Computed values

Calculations on Ge<sub>3</sub>Si<sub>4</sub>C<sub>3</sub> [Cm, #8] with DFT (LDA) yield a mean density of states in a window of roughly ±0.4 eV centred on E<sub>F</sub> of 0.101 states/eV per atom.
Calculations on Al<sub>6</sub>RhIr<sub>3</sub> [P3m1, #156] with TPSS yield a mean density of states in a window of roughly ±0.4 eV centred on E<sub>F</sub> of 0.472 states/eV per atom.